Computed values

Crystal, Space group, System, lab value, Theory, Result
4H-metallic silver, No. 194, started as P63/mmc, "Ag (phase not stated): band gap = 0 eV (a metal, no gap)", PBE+D2, calculated bandgap energy 0.00 eV
Pt2Ge3, No. 62, +1.6% uniaxial strain along [001], -, r2SCAN, density of electronic states g(E) within roughly 0.4 eV on either side of the Fermi level 0.254 states/eV per atom; strain energy 2.470 meV per atom; applied uniaxial stress (σ > 0 for tension) 2.821 GPa